First-principles data

[r2SCAN] NiHg4 (Im-3m): electric field gradient Vzz at Hg = -43.6 ×10²¹ V/m², η of the EFG at Hg = 0.00, Hg quadrupolar coupling constant CQ (absolute value) = 408 MHz, highest Hg NQR frequency = 204 MHz
[r2SCAN+rVV10] RbCaHgCl5 (rubidium calcium mercury chloride) (C2/c): electric field gradient Vzz at Hg = -11.3 ×10²¹ V/m², η of the EFG at Hg = 0.72, Hg quadrupolar coupling constant CQ (absolute value) = 106 MHz, highest Hg NQR frequency = 57.3 MHz
[r2SCAN] intermetallic Sr2Ir2Cu (Immm): electric field gradient Vzz at Ir = 8.59 ×10²¹ V/m², η of the EFG at Ir = 0.20
[r2SCAN+rVV10] Ba2AuAs2 (barium gold arsenide) (C2/m): electric field gradient Vzz at Au = 45.0 ×10²¹ V/m², η of the EFG at Au = 0.31, Au quadrupolar coupling constant CQ (absolute value) = 595 MHz, highest Au NQR frequency = 302 MHz